DFT results

When C17H16OS (space group P-1, no. 2) is calculated with r²SCAN+rVV10, the elastic constant C24 is -1.2 GPa, the elastic constant C25 is 0.9 GPa, the elastic constant C26 is -1.1 GPa, the elastic constant C34 is 3.7 GPa, the elastic constant C35 is -2.3 GPa and the elastic constant C36 is -0.6 GPa. We ran r²SCAN+rVV10 on PmPo (space group Fm-3m, no. 225) and found that its elastic constant C11 is 153 GPa, its elastic constant C12 is 11.7 GPa and its elastic constant C44 is 3.5 GPa.